{"compound": "AgCNO", "space_group": "R3m", "method": "vdW-DF-cx", "remark": "doubtful: it relaxed to a cell whose proportions differ from the given one's by over 8%", "electron effective mass [m_e]": 0.63}
{"compound": "Se₂Te₄V₃", "space_group": "P3m1", "method": "MS0", "density of states within about 0.2 eV of the Fermi level [states/eV per atom]": 0.288, "spin polarisation near the Fermi level [%]": 34.05, "largest spin moment on one atom [μB]": 1.387}
{"compound": "AlCo₃Pt", "space_group": "Imm2", "system": "on the lattice of PtCu3Al", "method": "r2SCAN", "bulk modulus [GPa]": 164}
{"compound": "IrSiZr", "space_group": "Pnma", "method": "TM", "density of states within about 0.4 eV of the Fermi level [states/eV per atom]": 0.529}
{"compound": "BC₄CuN₄", "space_group": "P4̄3m", "method": "HSE06", "theoretical smallest direct gap [eV]": 4.943}
{"compound": "C₃H₅ClN₂O", "space_group": "P2₁/c", "method": "PBE0", "theoretical band gap [eV]": 6.54}
{"compound": "C₄CrHfTa₂", "space_group": "C2/m", "method": "r²SCAN+rVV10", "remark": "doubtful: it includes the strain energy of another functional's geometry", "formation energy [eV/atom]": -0.66}
{"compound": "Au₂CoInPd", "space_group": "P3m1", "system": "-2% uniaxial strain along [0001]", "method": "PBEsol+DMFT", "theoretical band gap [eV]": 0.00}
{"compound": "C₂₆H₁₀N₄", "space_group": "P1̄", "system": "at 4 GPa", "method": "r²SCAN+D3(BJ)", "lattice constant a [Å]": 3.516, "lattice constant b [Å]": 8.891, "lattice constant c [Å]": 11.48, "density [g/cm³]": 1.754, "mean distance to the nearest neighbour [Å]": 1.188, "shortest distance from C to its first shell of neighbours [Å]": 1.078}
{"compound": "Cu2ZnGeS4", "space_group": "Ama2", "method": "PBEsol+D3", "remark": "doubtful: it includes the strain energy of another functional's geometry", "energy relative to the I-4 order [meV/atom]": 9.734}
{"compound": "In₄Sb₂SeSn", "space_group": "I4̄2m", "method": "HSE06", "theoretical smallest direct gap [eV]": 0.189}
{"compound": "AlC₃Ti₅V", "space_group": "R3m", "system": "+1% uniaxial strain along [0001], other dimensions held", "method": "PBEsol", "magnetic moment [μB/atom]": 0.04}
{"compound": "Zr3Co3Zn2Hg", "space_group": "Amm2", "system": "Amm2 order with 50% unlike pairs", "method": "HSE06", "magnetic moment [μB/atom]": 0.37}
{"compound": "La₄N₄PdZn", "space_group": "Cmmm", "method": "HSE06", "theoretical band gap [eV]": 0.00}
{"compound": "C₉H₈BrNO", "space_group": "P1̄", "system": "at 6 GPa", "method": "HSE06+D3(BJ)", "theoretical smallest direct gap [eV]": 3.840}
{"compound": "MgSe₃Sr₂", "space_group": "P3̄m1", "method": "PBEsol", "electron effective mass [m_e]": 0.39}
{"compound": "V3AuN", "space_group": "Pm-3m", "method": "PBEsol", "formation energy [eV/atom]": -0.71}
{"compound": "Mg3AsCl3", "space_group": "Pm", "method": "PBEsol", "transverse speed of sound in a polycrystal [km/s]": 1.786, "elastic Debye temperature [K]": 195.3}
{"compound": "K3MnCl5", "space_group": "I4/mcm", "method": "r2SCAN", "volume [Å³/atom]": 28.2}
{"compound": "GaLuO₃", "space_group": "P2/m", "method": "GAM", "theoretical band gap [eV]": 1.58}
{"compound": "CuMgSTe", "space_group": "P4/mmm", "system": "at 3 GPa", "method": "HSE06", "volume [Å³/atom]": 19.1}
{"compound": "Rb3CrS4", "space_group": "I-43m", "method": "N12", "formation energy [eV/atom]": -0.82}
{"compound": "TlY₂Zn₂", "space_group": "P4/mbm", "method": "r²SCAN+rVV10", "volume [Å³/atom]": 22.5}
{"compound": "Pd₂ScTe₃", "space_group": "P3̄m1", "method": "r2SCAN", "remark": "without LO-TO splitting", "highest zone-center phonon [cm-1]": 205}